Simulation summary

CdTe, Te(Cd), q = +2 | DFT (r2SCAN) | Bader charge of Te (one atom 0.0 Å from the defect's centre): 0.39 e | Bader charge of Te (mean over 4 atoms 3.0 Å from the defect's centre): -0.41 e | Bader charge of Cd (mean over 10 atoms 4.7 Å from the defect's centre): 0.59 e | Bader charge of Cd (one atom 4.8 Å from the defect's centre): 0.59 e